First-principles data

[HSE06 hybrid DFT] Fe₅Pt₄Ni₇ (Pmmm, no. 47), Zn at the Ni position (site 1 of 5), 14.3% Zn substitution: near-Fermi-level density of states (DOS, window half-width ≈ 0.4 eV) = 0.250 states/eV per atom, spin polarization P close to the Fermi level = -39.43 %, total spin magnetic moment of the cell = 22.71 μB, largest single-site spin moment (m_max) = 3.579 μB